Task: estimate the r2SCAN+rVV10 result for a bilayer of GaSe-type GaInTe2 (Te-In-Ga-Te from the bottom) on GaSe-type GaInTe2 (Te-Ga-In-Te from the bottom) in AbbA BccB stacking (site letters run upward through the stack, cations lowercase and anions uppercase) (remark: not checked against measurements).
Answer: interlayer distance between facing atomic planes 3.444 Å, dipole potential step (upper vacuum relative to lower vacuum) -25.8 mV, interlayer shear mode (SM) frequency for rigid layers 11.3 1/cm, rigid-layer breathing mode frequency 20.1 1/cm, V$_{top}$ − V$_{bottom}$ (mean electrostatic potential at each layer's atoms) -27.2 mV and areal density of electrons transferred from the bottom to the top layer 0.81 ×10¹² cm⁻²

Task: estimate the DFT-LDA result for a bilayer of GaSe-type GaInS2 (S-Ga-In-S from the bottom) on SnSe2 in AbC AbbA stacking (stacking notation starts at the bottom, capitals mark anions, common in-plane lattice imposed on the layers) (remark: not checked against measurements).
Answer: interlayer distance between facing atomic planes 2.868 Å, dipole potential step (upper vacuum relative to lower vacuum) -294.9 mV, interlayer shear mode (SM) frequency for rigid layers 18.0 1/cm and rigid-layer breathing mode frequency 27.9 1/cm

Q: What does optB86b-vdW give for a bilayer of GaSe-type GaInSe2 (Se-Ga-In-Se from the bottom) on ZrSe2 in AbC AccA stacking (stacking notation starts at the bottom, capitals mark anions, common in-plane lattice imposed on the layers) (remark: not checked against measurements; sensitive to the choice of valence shells)?
A: The interlayer distance between facing atomic planes is 3.094 Å.

Q: What does r2SCAN+rVV10 give for a bilayer of GaSe-type In2SeTe (Se-In-In-Te from the bottom) in AbbA CbbC stacking (site letters run upward through the stack, cations lowercase and anions uppercase)?
A: The interlayer distance between facing atomic planes is 3.208 Å, the interlayer shear mode (SM) frequency for rigid layers is 12.6 1/cm and the rigid-layer breathing mode frequency is 20.2 1/cm.

Q: What does r2SCAN+rVV10 give for a bilayer of PtSSe (Se-Pt-S from the bottom) on SnS$_{2}$ in AbC AcB stacking (stacking notation starts at the bottom, capitals mark anions, common in-plane lattice imposed on the layers) (remark: not checked against measurements)?
A: The interlayer distance between facing atomic planes is 3.111 Å, the dipole potential step (upper vacuum relative to lower vacuum) is -703.6 mV, the interlayer shear mode (SM) frequency for rigid layers is 16.9 1/cm, the rigid-layer breathing mode frequency is 29.3 1/cm and the areal density of electrons transferred from the bottom to the top layer is -1.72 ×10¹² cm⁻².

Task: estimate the optB86b-vdW result for a bilayer of MoSiGeN4 (N-Si-N-Mo-N-Ge-N from the bottom) on MoSiGeN4 (N-Ge-N-Mo-N-Si-N from the bottom) in AbBcBbA BaAcAaB stacking (sites lettered from the bottom, anions in capitals) (remark: not checked against measurements).
Answer: interlayer distance between facing atomic planes 2.847 Å, interlayer shear mode (SM) frequency for rigid layers 24.5 1/cm and rigid-layer breathing mode frequency 31.9 1/cm

Task: estimate the rev-vdW-DF2 result for a bilayer of GaSe-type In2SSe (S-In-In-Se from the bottom) in AbbA BccB stacking (site letters run upward through the stack, cations lowercase and anions uppercase) (remark: not checked against measurements; sensitive to the choice of valence shells).
Answer: interlayer distance between facing atomic planes 2.964 Å

Task: estimate the DFT-LDA result for a bilayer of GaSe-type Ga2SSe (Se-Ga-Ga-S from the bottom) on HfS2 in AbC AbbA stacking (stacking notation starts at the bottom, capitals mark anions, common in-plane lattice imposed on the layers) (remark: not checked against measurements).
Answer: interlayer distance between facing atomic planes 2.928 Å, dipole potential step (upper vacuum relative to lower vacuum) -117.3 mV, interlayer shear mode (SM) frequency for rigid layers 16.7 1/cm and rigid-layer breathing mode frequency 31.1 1/cm